r²SCAN run on AlSSiY (P3m1, trigonal) finished: volume = 22.7 Å³ per atom